Crystal & Symmetry & Case & Functional & Remark & Strain energy per atom [meV per atom] & Uniaxial stress (tension positive) [GPa] \\
\hline
Si4C3Ge & I-42m, No. 121 & -0.5% [110] uniaxial strain & DFT (r2SCAN) & - & 0.352 & -1.746 \\
orthorhombic SiS2 & - & -3% [100] uniaxial strain & DFT (LDA) & doubtful: it relaxed to a cell whose proportions differ from the given one's by over 8% & 0.345 & -0.120 \\